Calculated properties

According to SCAN+rVV10, AgCoP (F-43m) has a magnetic moment of 0.5 μB/atom.
At the r²SCAN level, IrAg2CuAl4 (P3m1) (+0.8% uniaxial strain along [11-20]) shows a lowest zone-center optical phonon frequency (negative if imaginary) of 40.89 cm⁻¹.
According to HSE12, AsGaNa (C2/m) (external pressure of 3 GPa) has a lowest zone-center optical phonon frequency (negative if imaginary) of 84.79 cm⁻¹.
According to PBEsol, InO₃Sb (R3m) (external pressure of 4.5 GPa) has a lowest zone-center optical phonon frequency (negative if imaginary) of 122.5 cm⁻¹, a mean high-frequency relative permittivity of 4.661 and a polarization-averaged long-wavelength refractive index of 2.159.
According to r²SCAN+D3(BJ), ZrSSe (P21/m) (-1.5% biaxial strain in the (100) plane) has a theoretical band gap of 0.7 eV. Experimentally, ZrSSe (P-3m1) has a band gap of 1.46 eV (single crystal, n-type, approximate).
At the HSE06+D3 level, C₂HgN₂S₂ (P2₁/c) shows a mean radius of the first coordination shell around the sulfur site of 1.658 Å.
According to SCAN+rVV10, CuHgGaTe3 (Cm) (remark: doubtful: it includes the strain energy of another functional's geometry) has an enthalpy of formation of -0.2 eV per atom.
At the HSE06+BSE level, LiInO₂ (lithium indate) (R3m) shows a BSE refractive index at 589 nm of 2.077.
At the HSE06 level, AuBa (R3̄m) (using the BaIr cell parameters) shows a theoretical band gap of 0.0 eV.
At the r²SCAN level, Ag₂CrS₄Ti (P2/m) (remark: doubtful) shows an average volume per atom of 20 Å3/atom.
At the vdW-DF2 level, ordered Zr₀.₅Ti₀.₅Se₂ (P2/m) (biaxial ε∥ = -1.5%, (100) plane) shows an electronic density of states near the Fermi level (within about 0.2 eV) of 0.140 states/eV per atom, an elastic strain energy of 4.656 meV atom⁻¹ and an avg. in-plane stress (+ = tension) of -1.841 GPa.
At the PET-OMat-S (machine-learned potential) level, In2Ga3AsBi4 (Imm2) (remark: metallic, and in good metals electrons carry most of the heat; the lattice part leaves out scattering by electrons, so may be too high) shows a lowest zone-center optical phonon frequency (negative if imaginary) of 22.38 cm⁻¹, an orientation-averaged phonon thermal conductivity at 300 K of 2.949 W/m-K and a κl,avg (300 K, no isotope scattering) of 2.953 W/m-K.
According to r²SCAN+rVV10, AlFe₃Ni₂ (P3m1) has an average volume per atom of 12 Å3/atom.
At the r²SCAN+D3(BJ) level, SnMoS4 (R3m) shows an enthalpy of formation of -0.6 eV per atom.
According to HSE06, ordered HgS₀.₅Te₀.₅ (P4̄m2) (biaxial ε∥ = +2%, (001) plane) has an average volume per atom of 31 Å3/atom.
At the PET-OMAD-S+D3(BJ) (machine-learned potential) level, GaSb₃Se₄Te₂ (Cm) (remark: doubtful: this method may have relaxed the cell to another structure than the given one) shows an enthalpy of formation of -0.2 eV per atom.